First-principles data

At the r²SCAN level, Si24Ta11Zr(021) (space group #5) shows a surface energy of 2.25 J/m².

According to r²SCAN, GaInN2(110) (space group #26) has a surface energy of 1.52 J/m².